According to RPBE//rev-vdW-DF2, the reaction SiCl2CH3* → CH3* + SiCl2* on Si-terminated C49-TiSi2(021) (axes a < c < b) has a barrier height from the adsorbed reactant to the transition state of 1.32 eV.